Computed values

| Crystal | Symmetry | Case | Functional | Result |
|---|---|---|---|---|
| Sb3AsSe6 | P21/m | sheet, 1 layer | HSE06+D3 | average nearest-neighbor distance 2.538 Å; thickness between the outermost atoms 10.67 Å; a-axis lattice constant 3.809 Å; lattice parameter b 11.90 Å |
| ScBN2 | P3m1, #156 | - | PBEsol | average volume per atom 9.9 Å³ per atom |
| ZnBeTe2 | Cm, #8 | - | PET-OMat-S (machine-learned potential) | Hill shear modulus 28.35 GPa; polycrystalline Young's modulus (Hill) 71.24 GPa; Poisson's ratio (Hill) 0.257; longitudinal sound speed in the polycrystalline material 4.063 km s⁻¹; v_t (polycrystal) 2.325 km s⁻¹; Debye temperature (elastic) 259.3 K |
| Al4CuNi2Co | R-3m, #166 | neutral Al-on-Ni antisite, 32-atom simulation cell | r2SCAN | max. displacement of host atoms 0.142 Å |
| CdLiCsSe2 | I-4m2, #119 | - | N12 | average volume per atom 28.4 Å³ per atom |
| (001) Al3Co2 surface | I4/mmm, #139 | thickness t = 14.1 Å | HSE06 | electronic DOS in a window of about ±0.2 eV centered on the Fermi energy 0.207 states/eV per atom; spin polarization near E_F 26.38 %; largest on-site spin moment 1.098 μB |
| H6AlO4Br | C2/c, #15 | Cl atom occupying a Br lattice site, 1 of 4 replaced | DD-r2SCANH | computed maximum gap around the Fermi energy 8.475 eV; computed energy gap between occupied and unoccupied states 8.475 eV |
| (010) Ga2Zn6Mg surface | Immm, #71 | thickness t = 3.7 Å | r2SCAN+D3(BJ) | γ_surf 1.22 J/m^2 |
| (110) Ni3Fr2S4 surface | Fmmm, #69 | thickness t = 10.1 Å | PBEsol | γ_surf 0.77 J/m^2 |
| RhAg7 | Fm-3m | - | SOGGA | bulk modulus K 141 GPa |
| V3Mo3B4 | C2 | Nb substituting for V (6-fold site), 1 in 9 | r2SCAN+rVV10 | substitution energy E_sub 0.19 eV |
| Al4CuAg5 | Pm, #6 | neutral Ag-on-Al antisite (site 4 of 4), 40-atom simulation cell, with respect to the elemental phases | r2SCAN | formation energy E_f 0.22 eV |